Calculated properties

We ran PBE0 on InSbTe3 (P21/m) (remark: doubtful) and found that its calculated direct gap E<sub>g</sub>,dir is 1.502 eV. When AlSiP (P3m1) (-1.5% biaxial strain in the (0001) plane) is calculated with GW (G0W0 from PBE), the calculated direct gap E<sub>g</sub>,dir is 2.737 eV. When SnGe3O4 (P1) (+1.5% biaxial strain in the (001) plane) is calculated with HSE06, the calculated direct gap E<sub>g</sub>,dir is 2.489 eV. When SnTiO3 (P21/m) (-1.2% biaxial strain in the (010) plane) is calculated with LDA+U, the calculated direct gap E<sub>g</sub>,dir is 2.248 eV. We ran M08-HX on Ca2MgSe3 (P-3m1) and found that its calculated direct gap E<sub>g</sub>,dir is 6.128 eV. When O<sub>4</sub>SiTi (No. 82) ((001) plane strained biaxially by +1.5%) is calculated with HSE12s, the calculated direct gap E<sub>g</sub>,dir is 6.391 eV. When Al<sub>2</sub>AsGaP<sub>2</sub> (No. 156) ((0001) plane strained biaxially by +0.75%) is calculated with M06-SX, the calculated direct gap E<sub>g</sub>,dir is 2.549 eV. We ran r2SCAN0 on AlBSb<sub>2</sub> (No. 115) and found that its calculated direct gap E<sub>g</sub>,dir is 1.552 eV. We ran GGA-PBEsol on Al<sub>3</sub>NP<sub>2</sub> (No. 186) (remark: doubtful: the gap is so narrow that the bands may be crossed or inverted) and found that its calculated direct gap E<sub>g</sub>,dir is 0.043 eV. We ran r²SCAN on SnSi2Ge3 (Cm) (+2% biaxial strain in the (001) plane, other dimensions held) and found that its calculated direct gap E<sub>g</sub>,dir is 0.638 eV. We ran DD-r2SCANH on Al<sub>2</sub>As<sub>4</sub>SnZn (No. 121) and found that its calculated direct gap E<sub>g</sub>,dir is 1.710 eV. When As<sub>4</sub>S<sub>5</sub> (No. 4) is calculated with DD-RSH-CAM, the calculated direct gap E<sub>g</sub>,dir is 3.034 eV. When S<sub>4</sub>Se<sub>6</sub>Sn<sub>4</sub>Ti (No. 156) is calculated with HISS, the calculated direct gap E<sub>g</sub>,dir is 1.535 eV. When InGaBAlP4 (Pm) is calculated with HSE06, the calculated direct gap E<sub>g</sub>,dir is 1.239 eV. We ran HSE06 on Pb<sub>4</sub>S<sub>3</sub>Se<sub>2</sub>Sr (No. 71) and found that its calculated direct gap E<sub>g</sub>,dir is 1.427 eV. We ran HLE17 on In<sub>2</sub>O<sub>6</sub>Zn<sub>3</sub> (No. 160) ((0001)-plane biaxial strain: +3%, cell clamped out of plane) and found that its calculated direct gap E<sub>g</sub>,dir is 1.836 eV. Experimentally, unstrained In2O6Zn3 (lamellar, wurtzite-type ZnO slabs interspersed with InO3 lamella, R-3m) has a band gap of 2.6 eV.